First-principles data

C_3≡Si• defect near the interface of SiO2 on the polar faces of 4H-SiC, 0.8 Å into the 4H-SiC from interface 1, the Si face, (0001), of 4H-SiC against SiO2, total charge 0, reaction: Si-H → bare Si + H in a nearby bond
functional: HISS
remark: one path at one site in one model; the bonds that change differ from those named; an end point may not be fully relaxed; the path dips below its end; the same calculation in HSE06 missed its lab check
energy of the final state relative to the neutral passivated site alone: 2.3 eV